When a Si monovacancy in zircon-type HfO$_{4}$Si (charge -2, spin 1, about C2 symmetry, nucleus: O with 2 Hf at 2.05 to 2.13 Å and 1 O at 2.22 Å, with the most spin, mean of 2 alike) is calculated with HSE06 hybrid DFT (remark: this charge is never the stable one), the oxygen-17 hyperfine interaction tensor eigenvalue closest to zero is 31.7 MHz, the oxygen-17 hyperfine interaction tensor eigenvalue with the middle absolute value is 33.2 MHz, the oxygen-17 hyperfine interaction tensor eigenvalue farthest from zero is -163 MHz and the core-polarisation term of the isotropic ¹⁷O HFCC is 55.7 MHz.
When the gas-phase ion-pair formation e⁻ + PCl2(SMe) → PCl(SMe)⁺ + Cl⁻ + e⁻ is calculated with CCSD(T)//ωB97X-D3(BJ) (remark: not checked against measurements), the thermodynamic energy threshold E$_{thr}$ at 0 K is 7.23 eV.
When Ge (Fd-3m) (under hydrostatic tension) is calculated with RPBE, the hydrostatic tensile stress at a mean linear strain of 12% is 8.10 GPa, the hydrostatic tensile stress at a mean linear strain of 14% is 8.25 GPa, the hydrostatic tensile stress at a mean linear strain of 16% is 8.27 GPa, the hydrostatic tensile stress at a mean linear strain of 18% is 8.18 GPa and the hydrostatic tensile stress at a mean linear strain of 20% is 8.04 GPa.
When an O atom (neighbours Ga at 1.83 Å (which has 5 O), In at 2.09 Å (5 O), In at 2.10 Å (5 O); 3.17 Å from the defect) at an O vacancy holding one H (charge +1; as H on metal; the missing O was bonded to 4 In; nearest metals In at 2.0 Å, In at 2.3 Å, In at 2.4 Å, In at 2.4 Å and In at 3.4 Å) in amorphous indium gallium zinc oxide with an atomic ratio of In:Ga:Zn = 3:1:2 is calculated with LAK ΔSCF on r2SCAN geometries (remark: not checked against measurements; a learned potential made the glass; the structure isn't a minimum in HSE06; includes a lasting rearrangement of the glass; without the cell's charged background, about 0.2 eV higher per unit of positive charge), the O 1s core-level binding energy shift relative to the O average in the defect-free film is -0.16 eV.
When a surface Zn atom (bonded to 5 O; 1.2 Å below the adsorbate-free surface's top heavy atom; one of 2 alike) beside reacted H2S (split into SH (on Zn) and H (on O)) on (0001)-oriented wurtzite-phase ZnO, surface-hydroxylated to 5.6 bridging OH groups/nm² (adsorption density 0.92 nm⁻²) is calculated with PBEsol ΔSCF on r2SCAN+rVV10 geometries (remark: its lab check passed, but had no case like this; the slab has an unscreened polarization field; the slab's own field lowers the top's lines by roughly 0.2 eV against the substrate's; other products may be lower), the Zn 2p3/2 binding energy shift relative to the substrate peak is 0.16 eV.
When the reaction GaMe3 → GaMe2* + Me* (GaMe3 = trimethylgallium) at a full inhibitor layer of butanethiol (bound by BuSH → C4H9S* + ½ H2; 5.9 per nm²) on bare Mo(110) (1.54 nm² cell, gas at 10 Pa) is calculated with transition-state theory on rev-vdW-DF2//r2SCAN+rVV10 (remark: not checked against measurements; a higher saddle may lie on the way; from a constrained structure, not a true saddle; the inhibitors move aside, over an unknown barrier; the top may be a constrained point on the way into the layer; with estimated vibrations), the log10 k$_{fwd}$ (k$_{fwd}$ in s⁻¹, adsorbed reactant) at 250 °C is -12.4.
We ran DD-PBE0 on r2SCAN+rVV10 geometries on rutile TiO$_{2}$ with 1 Ti replaced by Si in a supercell of 8 formula units (P1 film, (110) orientation, epitaxially clamped to RuO$_{2}$) (remark: not checked against measurements; for one orientation of the dopants) and found that its calculated energy band gap is 3.0 eV.
When the aqueous equilibrium [Ga(NH3)5(H2O)]³⁺ + NH3 ⇌ [Ga(NH3)6]³⁺ + H2O is calculated with ωB97M-V/SMD//B3LYP-D4 with 12 explicit outer waters (remark: this method missed its lab check; the method's mean absolute error on like measurements is 1.8 log units), the decadic logarithm of the complexation constant at 25 °C is 3.0 and the standard reaction Gibbs energy at 25 °C is -17.1 kJ/mol.
When CH$_{3}$ adsorbed on Rh(111) already carrying 4.0 CH adsorbates per square nanometre (in-plane cell area 1.01 nm²) is calculated with r2SCAN+rVV10//rev-vdW-DF2 (remark: the same calculation in rev-vdW-DF2 missed its lab check on clean surfaces; the slab's lower magnetic state isn't used), the adsorption energy E$_{ads}$ (negative = bound) is -1.96 eV and the adsorption energy difference from the bare surface (positive if weaker) is 0.17 eV.
We ran transition-state theory on rev-vdW-DF2//r2SCAN+rVV10 on the reaction HfCl4 → HfCl3* + Cl* at a full inhibitor layer of C6H6 (bound by C6H6 → C6H5* + ½ H2; 2.7 per nm²), less one molecule per cell, on bare (110) face of tungsten (1.48 nm² supercell, gas pressure 10 Pa) (remark: not checked against measurements; from a constrained structure, not a true saddle; its electronic state is in doubt; with estimated vibrations) and found that its log10(k$_{rev}$/s⁻¹) at 250 °C is 12.0.
We ran HSE06 on r2SCAN geometries on a Zn atom (bonded to 5 O; to 4 O without the defect; 3.38 Å from the defect) at an O vacancy (charge +2; the missing O was bonded to 1 In and 3 Zn; nearest metals Zn at 2.0 Å, Zn at 2.3 Å, In at 2.6 Å, Zn at 2.7 Å and Zn at 3.3 Å) in indium zinc oxide (amorphous, 1 In per 3 Zn) (remark: such values missed their lab check; a learned potential made the glass) and found that its C_Q(⁶⁷Zn) is 19.0 MHz.
When the reaction O-H* + SiH3(NSi2H6) → O-SiH2(NSi2H6)* + H2 (first ligand exchange) on amorphous SiO$_{2}$ surface bearing 4.1 OH groups per nm² (A = 1.45 nm² per surface cell) is calculated with RPBE//r2SCAN+rVV10 (remark: r2SCAN+rVV10 missed its lab check on barriers; one patch of a glass that a learned potential made), the activation barrier from the adsorbed state is 1.03 eV, the apparent activation energy (TS relative to the separated reactants) is 1.60 eV, the activation energy of the reverse reaction starting from the adsorbed products is 2.27 eV and the overall energy barrier including desorption (largest rise from any state to a later one) is 1.60 eV.